DFT results

| Compound | Symmetry | Case | Functional | Remark | Result |
|---|---|---|---|---|---|
| LaNi₂BiAs | P4/nmm | - | DFT-r2SCAN | - | formation energy -0.7 eV atom⁻¹ |
| LaBiO₃ | P2₁/c | neutral point defect v(La), 40-atom supercell, referenced to the pure elements | DFT (LDA) | doubtful: it includes the strain energy of another functional's geometry | formation energy E_f 9.4 eV |
| GdNiAl | P-62m | Lu substituting for Gd, 1 in 9 | HISS | - | mean density of states in a window of roughly ±0.4 eV centred on EF 0.496 states/eV per atom; spin polarisation near the Fermi level 4.77 %; net spin magnetic moment per cell 59 Bohr magnetons; largest single-site spin moment (m_max) 7.169 Bohr magnetons |
| BaTeSe2 | P4mm | - | rMS-RPBEl | - | mean density of states in a window of roughly ±0.4 eV centred on EF 0.253 states/eV per atom |